Simulation summary

Compound, Symmetry, Method, Remark, E_form [eV atom⁻¹]
Pt₂RuNiSi₄, Pm, LAK, doubtful: it includes the strain energy of another functional's geometry, -0.6